| Formula | System | Functional | Remark | Result |
|---|---|---|---|---|
| hydrogen-covered germanium (110) surface | reaction Cl(g) + H* → HCl(g) (abstraction by a radical) at a surface Ge atom, surface supercell of 1.36 nm² | r2SCAN+rVV10 | - | difference in zero-point energy between the separated products and the separated reactants (products minus reactants) -0.02 eV |
| otherwise hydrogen-terminated Si(001) 2x1 surface with non-rebonded SB-type steps | reaction BH2* + H* → BH* + H2(g) (elimination from an adsorbed fragment; the group's H leaves with the other site's H) at two neighbouring atoms of a step's edge (Si-BH2 and Si-H), surface supercell of 4.73 nm² | r2SCAN+rVV10 | other bonds change too; the path's product lies well above the lowest | ZPE(separated products) − ZPE(initial state) -0.17 eV |
| Ge(001)-(2×1), bare except at the reaction site | reaction BCl2* → BCl* + Cl* (decomposition of an adsorbed fragment; the group's Cl moves to a surface Ge atom that is three or more bonds from its site, and its B atom bonds to a surface Ge atom that is bonded to its site) at neighbouring atoms of two dimers in one row (Ge-BCl2 and Ge-Cl), surface supercell of 2.56 nm² | r2SCAN+rVV10 | other bonds change too | zero-point energy correction to the reaction energy 0.00 eV |
| Si0.5Ge0.5(100)-2×1 with one H saturating the dangling bond of each dimer atom | etch step (*GeH)(*Si)2SiH + H(g) → (*GeH)(*Si)SiH2 + *Si• (H• breaking the Si-Si back bond), at a site with one Si that starts bonded to H at 1.49, Si at 2.35, Si at 2.36 and Ge at 2.46 Å, whose 2.36 Å bond breaks, 1.22 nm² cell | r2SCAN+rVV10 | one random arrangement of the alloy | vibrational zero-point correction to the product energy with respect to the infinitely separated reactants 0.19 eV |
| clean (111) surface of bixbyite Sc2O3 | ligand transfer O* + SOCl2 → O-SOCl* + Cl*, which hands Cl to a top Sc atom (originally bonded to 5 O), cell area 1.67 nm² | r2SCAN+rVV10 | the ligand ends on another atom | zero-point contribution to the reaction energy, referenced to the separated reactants and taken to the product 0.04 eV |
| clean Ge(001)-2×1 | reaction SiH4(g) → SiH3* + H* (dissociative adsorption; SiH3 goes to the Ge atom and H to the B atom) at the two atoms of one dimer (bare Ge and bare B), 2.56 nm² cell | r2SCAN+rVV10 | - | ΔE_ZPE of the product state, referenced to the separated reactants 0.08 eV |
| 4H-SiC(0001) with a monolayer of H (one on each outermost Si atom) | etch step (*C)3Si• + XeF2(g) → (*C)3SiF + XeF(g) (the dangling bond taking F from XeF2), in-plane cell area of 0.98 nm² | r2SCAN+rVV10 | on the hexagonally stacked one of this polytype's two terraces | zero-point correction ΔE_ZPE to the energy of reaction from isolated reactants to isolated products 0.01 eV |
| otherwise uncovered AlN(10-10) | reaction In(CH3)2* + H* → InCH3* + CH4(g) (elimination from an adsorbed fragment; the group's CH3 leaves with the other site's H) at two bonded surface atoms (Al-H and N-In(CH3)2), simulation cell of area 1.23 nm² | r2SCAN+rVV10 | other bonds change too; the surface rearranged as it relaxed | ZPVE correction to the reaction energy to the separated products 0.03 eV |
| Si2N2O with an amorphous structure | reaction Si-O + CH3OH → Si-OCH3 + H-O of one molecule with one Si-O bond, one typical bond, r = 1.64 Å, θ(Si–O–Si) = 128°, nearest neighbors of attacked Si: 1 O and 3 N, of leaving O: 2 Si | r2SCAN+rVV10 | a learned potential made the glass; other bonds change too; the attacked bond doesn't fully break | ZPE correction to the reaction energy (from the gas-phase molecule and pristine glass) 0.12 eV |
| five-coordinate site of ScF3(100) | ligand transfer F* + AlCl(CH3)2 → CH3* + AlFCl(CH3), which hands CH3 to a top Sc atom (originally bonded to 5 F; already with 1 CH3 in place of as many F), cell area 1.62 nm² | r2SCAN+rVV10 | other bonds change too; the product has a lower form | reaction ZPE change, ΔZPE_rxn (separated products minus separated reactants) -0.01 eV |
| amorphous Y2O3 | reaction Y-O + HCl → Y-Cl + H-O of one molecule with one Y-O bond, at one 2.19 Å bond picked for a low transition state, with the attacked Y bonded to 6 O, and the leaving O to 3 Y at angles of 113° and 124° to the bond | r2SCAN+rVV10 | a learned potential made the glass; other bonds change too; the molecule falls apart with no barrier; the attacked bond doesn't fully break | ZPE correction to the reaction energy (from the gas-phase molecule and pristine glass) 0.16 eV |
| HfAl2O5 with an amorphous structure | reaction Hf-O + H2 → Hf-H + H-O of one molecule with one Hf-O bond, d(Hf–O) = 2.07 Å, bond selected for a low-lying product, attacked Hf 7-fold coordinated by O, leaving O bonded to 2 Al and 1 Hf, angles 103°, 104° to the bond | r2SCAN+rVV10 | a learned potential made the glass; other bonds change too; the attacked bond doesn't fully break | ZPE correction to the reaction energy (from the gas-phase molecule and pristine glass) 0.25 eV |
| otherwise clean GaAs(001)-c(4×4)β | reaction C(CH3)3* → H* + CH2C(CH3)2(g) (β-hydride elimination; the group's β H atom goes to a surface As atom that is two bonds from its site) at the two atoms of one dimer (As-C(CH3)3 and bare As), central dimer of the block, 1.28 nm² surface cell | r2SCAN+rVV10 | other bonds change too | ZPE(separated products) − ZPE(initial state) -0.18 eV |
| amorphous Ta2O5 | reaction Ta-O + H2S → Ta-SH + H-O of one molecule with one Ta-O bond, at one 1.94 Å bond picked for a low product, with the attacked Ta bonded to 6 O, and the leaving O to 2 Ta at an angle of 133° to the bond | r2SCAN+rVV10 | a learned potential made the glass; other bonds change too; the attacked bond doesn't fully break | ZPE correction to the reaction energy (from the gas-phase molecule and pristine glass) 0.17 eV |
| InGaZnO4 with an amorphous structure | reaction Zn-O + HCl → Zn-Cl + H-O of one molecule with one Zn-O bond, one reaction site selected for a low transition state, bond length 2.05 Å, 4 O on the attacked Zn, 2 Ga and 2 Zn on the leaving O, angles to that bond at O of 99°, 113° and 126° | r2SCAN+rVV10 | a learned potential made the glass; other bonds change too; the molecule falls apart with no barrier | ZPE correction to the reaction energy (from the gas-phase molecule and pristine glass) 0.16 eV |
| GeSe with an amorphous structure | reaction Ge-Ge + CH3OH → Ge-OCH3 + H-Ge of one molecule with one Ge-Ge bond, at one representative 2.47 Å bond, attacked Ge coordinated to 2 Se and 2 Ge, leaving Ge coordinated to 2 Se and 2 Ge at 91°, 102° and 151° to that bond | r2SCAN+rVV10 | a learned potential made the glass; other bonds change too | ZPE correction to the reaction energy (from the gas-phase molecule and pristine glass) -0.04 eV |